Computed values

Q: What does transition-state theory on rev-vdW-DF2//r2SCAN+rVV10 give for tricarbonyl(trimethylenemethane)ruthenium adsorbed on clean Pt(111) surface (1.07 nm² cell, gas at 10 Pa) (remark: this method missed its lab check on desorption; its electronic state is in doubt; the adsorbed molecule has a nearly broken bond)?
A: The log₁₀ of the equilibrium fractional surface coverage of the undissociated molecule at 250 °C, reactions excluded is 0.0.

Q: What does transition-state theory on rev-vdW-DF2//r2SCAN+rVV10 give for (dimethylamino)dimethyl(3,3,3-trifluoropropyl)silane adsorbed on clean Mo(110) surface (1.12 nm² cell, gas at 10 Pa) (remark: this method missed its lab check on desorption)?
A: The log₁₀ of the equilibrium fractional surface coverage of the undissociated molecule at 250 °C, reactions excluded is -4.3.

Task: estimate the transition-state theory on ωB97M-V//r2SCAN+rVV10 result for tricarbonyl(trimethylenemethane)ruthenium adsorbed on a full inhibitor layer of butylphosphonic acid (bound by BuPO3H2 + OH* → PC4H10O3* + H2O; 4.5 per nm²) on hydroxylated m-ZrO₂(-111) with 4.5 bridging OH/nm² (1.33 nm² cell, gas at 10 Pa) (remark: not checked against measurements; the reference layer relaxed to a lower form; with estimated vibrations).
Answer: log₁₀ of the equilibrium fractional surface coverage of the undissociated molecule at 250 °C, reactions excluded -7.8

Q: What does transition-state theory on r2SCAN+rVV10 give for H2O adsorbed on a full inhibitor layer of ethanol (bound by EtOH → C2H5O* + ½ H2; 4.7 per nm²) on clean Cu(111) surface (1.48 nm² cell, gas at 10 Pa) (remark: this method missed its lab check on layers' densities and losses; includes a rearrangement of the surface)?
A: The log₁₀ of the equilibrium fractional surface coverage of the undissociated molecule at 250 °C, reactions excluded is -7.8.

Q: What does transition-state theory on rev-vdW-DF2//r2SCAN+rVV10 give for H2 adsorbed on amorphous Ta₂O₅ (OH density 4.7 nm⁻²) with MoCl₅ dissociatively chemisorbed as MoCl₄* and Cl* (the Mo atom having extracted one surface O in the relaxed product) (1.27 nm² cell, gas at 10 Pa) (remark: not checked against measurements; one patch of a glass that a learned potential made; the precursor's own reaction is doubtful; the reference surface relaxed to a lower form; the slab has a lower form)?
A: The log₁₀ of the equilibrium fractional surface coverage of the undissociated molecule at 250 °C, reactions excluded is -7.6.

Task: estimate the transition-state theory on ωB97M-V//r2SCAN+rVV10 result for tris(dimethylamino)silane adsorbed on a full inhibitor layer of (dimethylamino)trimethylsilane (bound by SiMe3(NMe2) + H* → SiC3H9* + C2H7N; 2.8 per nm²) on a-SiO₂ (4.1 OH/nm²) (1.45 nm² cell, gas at 10 Pa) (remark: not checked against measurements; one patch of a glass that a learned potential made; the slab has a lower form; with estimated vibrations).
Answer: log₁₀ of the equilibrium fractional surface coverage of the undissociated molecule at 250 °C, reactions excluded -8.2

Task: estimate the transition-state theory on r2SCAN+rVV10 result for dimethylbis(methylcyclopentadienyl)hafnium adsorbed on a full inhibitor layer of butanethiol (bound by BuSH + OH* → C4H9S* + H2O; 3.3 per nm²) on a-HfO₂ (6.7 OH/nm²) (1.19 nm² cell, gas at 10 Pa) (remark: not checked against measurements; one patch of a glass that a learned potential made; with estimated vibrations).
Answer: log₁₀ of the equilibrium fractional surface coverage of the undissociated molecule at 250 °C, reactions excluded -7.6

Task: estimate the transition-state theory on r2SCAN+rVV10 result for (benzene)(1,3-cyclohexadiene)ruthenium adsorbed on a full inhibitor layer of acetylacetone (enol) (bound by Hacac → C5H7O2* + ½ H2; 3.4 per nm²) on bare (100) face of TiN (1.78 nm² cell, gas at 10 Pa) (remark: not checked against measurements; its electronic state is in doubt; with estimated vibrations).
Answer: log₁₀ of the equilibrium fractional surface coverage of the undissociated molecule at 250 °C, reactions excluded -8.9

Task: estimate the transition-state theory on rev-vdW-DF2//r2SCAN+rVV10 result for dicarbonyl(cyclopentadienyl)(ethyl)ruthenium adsorbed on a full inhibitor layer of acetic acid (bound by AcOH → C2H3O2* + ½ H2; 7.6 per nm²) on bare Ru(0001) (1.57 nm² cell, gas at 10 Pa) (remark: not checked against measurements; with estimated vibrations).
Answer: log₁₀ of the equilibrium fractional surface coverage of the undissociated molecule at 250 °C, reactions excluded -11.1

Q: What does transition-state theory on rev-vdW-DF2//r2SCAN+rVV10 give for butanethiol adsorbed on OH/H-terminated Si(100)-(2×1) (one of each per dimer, all OH on the same side of the dimer row) (1.18 nm² cell, gas at 10 Pa) (remark: not checked against measurements)?
A: The log₁₀ of the equilibrium fractional surface coverage of the undissociated molecule at 250 °C, reactions excluded is -8.3.

Q: What does transition-state theory on rev-vdW-DF2//r2SCAN+rVV10 give for MoO2Cl2 adsorbed on a full inhibitor layer of acetylacetone (enol) (bound by Hacac → C5H7O2* + ½ H2; 2.7 per nm²), less one molecule per cell, on clean W(110) surface (1.48 nm² cell, gas at 10 Pa) (remark: not checked against measurements; its electronic state is in doubt; with estimated vibrations)?
A: The log₁₀ of the equilibrium fractional surface coverage of the undissociated molecule at 400 °C, reactions excluded is 0.0.

Task: estimate the transition-state theory on ωB97M-V//r2SCAN+rVV10 result for Mo(CO)6 adsorbed on a full inhibitor layer of 1-octanethiol (bound by OctSH + OH* → C8H17S* + H2O; 4.5 per nm²), less one molecule per cell, on a-Al₂O₃ (7.2 OH/nm²) (1.11 nm² cell, gas at 10 Pa) (remark: not checked against measurements; one patch of a glass that a learned potential made; the slab has a lower form; with estimated vibrations).
Answer: log₁₀ of the equilibrium fractional surface coverage of the undissociated molecule at 250 °C, reactions excluded -8.8

Q: What does transition-state theory on HSE06-D3(BJ)//r2SCAN+rVV10 give for MoO2Cl2 adsorbed on a full inhibitor layer of 3-hexyne (bound by hexyne + H* → C6H11*; 2.7 per nm²), less one molecule per cell, on a-TiO₂ (4.1 OH/nm²) (1.46 nm² cell, gas at 10 Pa) (remark: not checked against measurements; one patch of a glass that a learned potential made; with estimated vibrations)?
A: The log₁₀ of the equilibrium fractional surface coverage of the undissociated molecule at 400 °C, reactions excluded is -5.8.

Task: estimate the transition-state theory on optB88-vdW//r2SCAN+rVV10 result for tetrakis(dimethylamido)hafnium adsorbed on a full inhibitor layer of aniline (bound by aniline → C6H6N* + ½ H2; 2.0 per nm²) on clean Co(0001) surface (1.47 nm² cell, gas at 10 Pa) (remark: not checked against measurements; the inhibitors move aside, over an unknown barrier; with estimated vibrations).
Answer: log₁₀ of the equilibrium fractional surface coverage of the undissociated molecule at 250 °C, reactions excluded -3.7

Q: What does transition-state theory on optB88-vdW//r2SCAN+rVV10 give for bis(cyclopentadienyl)dihydridomolybdenum adsorbed on a-WO₃ with 4.1 OH/nm² (W native oxide model) (1.46 nm² cell, gas at 10 Pa) (remark: not checked against measurements; one patch of a glass that a learned potential made)?
A: The log₁₀ of the equilibrium fractional surface coverage of the undissociated molecule at 250 °C, reactions excluded is -0.6.

Task: estimate the transition-state theory on ωB97M-V//r2SCAN+rVV10 result for tricarbonyl(2,3-dimethylbutadiene)ruthenium adsorbed on a full inhibitor layer of acetic acid (bound by AcOH + NH2* → C2H3O2* + NH3; 4.3 per nm²), less one molecule per cell, on amorphous Si₃N₄ film surface with NH₂ and NH site densities of 4.3 and 4.3 nm⁻², respectively (1.16 nm² cell, gas at 10 Pa) (remark: not checked against measurements; one patch of a glass that a learned potential made; the slab has a lower form; with estimated vibrations).
Answer: log₁₀ of the equilibrium fractional surface coverage of the undissociated molecule at 250 °C, reactions excluded -7.5

Task: estimate the transition-state theory on r2SCAN+rVV10 result for MoCl5 adsorbed on a full inhibitor layer of ethanol (bound by EtOH + OH* → C2H5O* + H2O; 5.6 per nm²), less one molecule per cell, on Cu2O(100) with 5.6 bridging OH per nm² (a model of copper's native oxide) (1.43 nm² cell, gas at 10 Pa) (remark: not checked against measurements; with estimated vibrations).
Answer: log₁₀ of the equilibrium fractional surface coverage of the undissociated molecule at 400 °C, reactions excluded -0.1

Q: What does transition-state theory on r2SCAN+rVV10 give for SiH4 adsorbed on 2×1 reconstruction of the Si₀.₅Ge₀.₅ (100) surface terminated with one chlorine per dimerized atom (1.22 nm² cell, gas at 10 Pa) (remark: not checked against measurements; one random arrangement of the alloy)?
A: The log₁₀ of the equilibrium fractional surface coverage of the undissociated molecule at 250 °C, reactions excluded is -8.2.

Q: What does transition-state theory on ωB97M-V//r2SCAN+rVV10 give for aniline adsorbed on hydroxylated hexagonal La2O3(0001), with 10.0 OH per nm² (1.20 nm² cell, gas at 10 Pa) (remark: not checked against measurements; includes a rearrangement of the surface; the slab has a lower form; the surface has many forms, and lower ones may exist)?
A: The log₁₀ of the equilibrium fractional surface coverage of the undissociated molecule at 250 °C, reactions excluded is -3.3.

Task: estimate the transition-state theory on optB88-vdW//r2SCAN+rVV10 result for MoO2Cl2 adsorbed on a full inhibitor layer of butylphosphonic acid (bound by BuPO3H2 + OH* → PC4H10O3* + H2O; 3.4 per nm²) on Mo native oxide, modeled as a-MoO₃ with 4.1 OH/nm² (1.46 nm² cell, gas at 10 Pa) (remark: not checked against measurements; one patch of a glass that a learned potential made; with estimated vibrations).
Answer: log₁₀ of the equilibrium fractional surface coverage of the undissociated molecule at 400 °C, reactions excluded -8.7

Task: estimate the transition-state theory on rev-vdW-DF2//r2SCAN+rVV10 result for tetrakis(dimethylamido)hafnium adsorbed on a full inhibitor layer of acetylacetone (enol) (bound by Hacac + OH* → C5H7O2* + H2O; 2.8 per nm²) on native cobalt oxide, modelled as wurtzite CoO(0001) with 5.7 bridging OH/nm² (1.40 nm² cell, gas at 10 Pa) (remark: not checked against measurements; this method nearly closes the oxide's gap; with estimated vibrations).
Answer: log₁₀ of the equilibrium fractional surface coverage of the undissociated molecule at 250 °C, reactions excluded -10.0